Q: What does MACE-MPA-0 (machine-learned potential) give for Al₃InGe₄O₁₄ [R-3m] (remark: doubtful: the cell and its end members may not have kept one structure)?
A: The excess enthalpy over a mechanical mixture of Fd-3m In₂Ge₂O₇ and Fd-3m Al₂Ge₂O₇ is 4.850 meV atom⁻¹.